DFT results

Cs2ZrBr5I (I4mm) was studied in HSE06, where its computed band gap equals 3.4 eV.